DFT results

gaseous c-C4F8 (name: octafluorocyclobutane) was studied in ωB97M-V//ωB97X-D3(BJ), where its F 2p component of the MO emptied upon vertical ionization equals 53 %, its C 2p component of the MO emptied upon vertical ionization equals 39 %, its fraction of the vertically ionized orbital outside the occupied free-atom shells equals 7 % and its hole-orbital RMS radius (vertical ionisation) equals 1.9 Å.

Within ωB97M-V//ωB97X-D3(BJ), gaseous HF (name: hydrogen fluoride) is found to have a F 2p component of the MO emptied upon vertical ionization of 100 % and a hole-orbital RMS radius (vertical ionisation) of 0.7 Å.

Within ωB97M-V//ωB97X-D3(BJ), gaseous TeOF3 (name: trifluorooxotellurium) is found to have a F 2p component of the MO emptied upon vertical ionization of 38 %, an O 2p component of the MO emptied upon vertical ionization of 27 %, a Te 5s component of the MO emptied upon vertical ionization of 17 %, a Te 5p component of the MO emptied upon vertical ionization of 16 % and a hole-orbital RMS radius (vertical ionisation) of 1.8 Å.

gaseous HfF4(OH2) (name: aquatetrafluorohafnium) was studied in ωB97M-V//ωB97X-D3(BJ), where its F 2p component of the MO emptied upon vertical ionization equals 63 %, its O 2p component of the MO emptied upon vertical ionization equals 36 % and its hole-orbital RMS radius (vertical ionisation) equals 2.0 Å.

gaseous GeH3(CF3) (name: (trifluoromethyl)germane) was studied in ωB97M-V//ωB97X-D3(BJ), where its F 2p component of the MO emptied upon vertical ionization equals 40 %, its Ge 4p component of the MO emptied upon vertical ionization equals 23 %, its C 2p component of the MO emptied upon vertical ionization equals 16 %, its H 1s component of the MO emptied upon vertical ionization equals 9 %, its C 2s component of the MO emptied upon vertical ionization equals 7 % and its fraction of the vertically ionized orbital outside the occupied free-atom shells equals 5 %.

gaseous SiH3(CF3) (name: (trifluoromethyl)silane) was studied in ωB97M-V//ωB97X-D3(BJ), where its F 2p component of the MO emptied upon vertical ionization equals 43 %, its Si 3p component of the MO emptied upon vertical ionization equals 21 %, its C 2p component of the MO emptied upon vertical ionization equals 15 %, its H 1s component of the MO emptied upon vertical ionization equals 9 %, its C 2s component of the MO emptied upon vertical ionization equals 7 % and its fraction of the vertically ionized orbital outside the occupied free-atom shells equals 5 %.

Within ωB97M-V//ωB97X-D3(BJ), gaseous LuF3 (name: lutetium trifluoride) is found to have a F 2p component of the MO emptied upon vertical ionization of 92 %, a Lu 4f component of the MO emptied upon vertical ionization of 7 % and a hole-orbital RMS radius (vertical ionisation) of 2.0 Å.